CdSnGeO5 (space group C2/c) by r2SCAN meta-GGA (remark: doubtful) -> hole conductivity effective mass (directional harmonic mean) 3.710 mₑ
BaSe2Te (space group Cc, No. 9) by DFT-LDA (remark: doubtful: it relaxed to a cell whose proportions differ from the given one's by over 8%) -> hole conductivity effective mass (directional harmonic mean) 0.702 mₑ
Zn2HfSiO6 (space group R3, No. 146) by MGGAC -> hole conductivity effective mass (directional harmonic mean) 2.945 mₑ
PdGeF6 (space group R-3m, No. 166) by r2SCAN meta-GGA (remark: doubtful: it relaxed to a cell whose proportions differ from the given one's by over 8%) -> hole conductivity effective mass (directional harmonic mean) 2.611 mₑ
Ba2SnPb3O6 (space group P1) by r2SCAN meta-GGA (remark: doubtful) -> hole conductivity effective mass (directional harmonic mean) 0.896 mₑ
Na2YScS4 (sodium yttrium scandium sulfide) (space group P2/m, No. 10) by r2SCAN+D3(BJ) -> hole conductivity effective mass (directional harmonic mean) 0.558 mₑ
HfTeCl2 (space group R3m, No. 160) by TPSS -> hole conductivity effective mass (directional harmonic mean) 0.553 mₑ
K2LiScI5Br (space group Cm, No. 8) by GGA-PBEsol (remark: doubtful) -> hole conductivity effective mass (directional harmonic mean) 1.058 mₑ
Cs4HCl2Br (space group P2/m, No. 10) by vdW-DF-cx (remark: doubtful) -> hole conductivity effective mass (directional harmonic mean) 3.506 mₑ
Mg2Zn4Se5Te (space group P3m1) by r2SCAN+SOC -> hole conductivity effective mass (directional harmonic mean) 0.302 mₑ
La2CF2 (space group P-3m1, No. 164) by r2SCAN meta-GGA (remark: doubtful) -> hole conductivity effective mass (directional harmonic mean) 3.531 mₑ
NaCd2GaSe3S (space group Cm, No. 8) by r2SCAN meta-GGA -> hole conductivity effective mass (directional harmonic mean) 0.415 mₑ, max. Γ phonon freq. (computed cell) 334.6 cm-1, mixing enthalpy with respect to I-42m NaCd2GaS4 and I-42m NaCd2GaSe4 1.890 meV/atom
MgHg2Te3 (space group I-4m2) by r2SCAN+D3(BJ) -> hole conductivity effective mass (directional harmonic mean) 0.142 mₑ
Na2Hg2TeSe (space group C2/m) by GGA-PBEsol -> hole conductivity effective mass (directional harmonic mean) 0.367 mₑ, modulus of rigidity (Hill average) 5.31 GPa, Young's modulus (Voigt–Reuss–Hill average) 13.97 GPa, max. Γ phonon freq. (computed cell) 221.3 cm-1, mixing enthalpy with respect to C2/m NaHgSe and C2/m NaHgTe 2.341 meV/atom, νH 0.315
TlCu3O2 (thallium copper oxide) (space group P-3m1, No. 164) by TASK -> hole conductivity effective mass (directional harmonic mean) 1.234 mₑ
BeCu2Br3Cl (space group Cm, No. 8) by BEEF-vdW -> hole conductivity effective mass (directional harmonic mean) 1.746 mₑ, mixing enthalpy with respect to I-42m BeCu2Cl4 and I-42m BeCu2Br4 2.402 meV/atom
HgZn2S2Te (space group P3m1, No. 156) by mBJ -> hole conductivity effective mass (directional harmonic mean) 0.347 mₑ
InGeAsS (space group P3m1, No. 156) by r2SCAN+D3(BJ) -> hole conductivity effective mass (directional harmonic mean) 0.310 mₑ
BiSbNb2O8 (space group I-4, No. 82) by GGA-PBEsol -> hole conductivity effective mass (directional harmonic mean) 1.575 mₑ, max. Γ phonon freq. (computed cell) 759.7 cm-1
YGaN2 (space group R3m) by GGA-PBEsol -> hole conductivity effective mass (directional harmonic mean) 1.752 mₑ
MgAgCl3 (magnesium silver chloride) (space group P-31m, No. 162) by TASK (remark: doubtful) -> hole conductivity effective mass (directional harmonic mean) 2.079 mₑ
Ag2Al2Se3S (space group C2, No. 5) by optPBE-vdW (remark: doubtful) -> hole conductivity effective mass (directional harmonic mean) 0.478 mₑ
NaLiCdO2 (sodium lithium cadmium oxide) (space group C2/m, No. 12) by r2SCAN meta-GGA (remark: doubtful) -> hole conductivity effective mass (directional harmonic mean) 0.940 mₑ
LiCd2InTe3Se (space group Cm, No. 8) by r2SCAN meta-GGA -> hole conductivity effective mass (directional harmonic mean) 0.326 mₑ, max. Γ phonon freq. (computed cell) 327.2 cm-1, mixing enthalpy with respect to I-42m LiCd2InTe4 and I-42m LiCd2InSe4 6.248 meV/atom